DFT results

- BaHfSb2O8 (C2/m), on the lattice of BaHfAs2O8: r²SCAN (remark: doubtful) harmonic mean of the directional hole effective masses 1.452 m_e
- La2PdCu (P4/mmm, No. 123): MS-PBEl V/N 24.3 Å3/atom
- K2AuAgTe2 (C2/m, No. 12): PBEsol+D3(BJ) formation energy per atom -0.47 eV per atom
- RaMgBiH (P3m1, No. 156): r²SCAN effective mass of electrons 0.22 m_e
- NiSbO2 (C2221, No. 20), spins ferromagnetic: HSE magnetic moment per atom 0.25 Bohr magnetons per atom
- Ru3Ir2Cu2 (R-3m): MACE-MPA-0 (machine-learned potential) incompressibility 250 GPa
- NiCo6Ge (P-6m2, No. 187), +1.5% biaxial strain in the (0001) plane, other dimensions held: HSE magnetic moment per atom 1.53 Bohr magnetons per atom
- Ga2AlAs3 (Cmc21, No. 36), Cmc21 order with 44% unlike pairs: MACE-MPA-0 (machine-learned potential) V/N 23.6 Å3/atom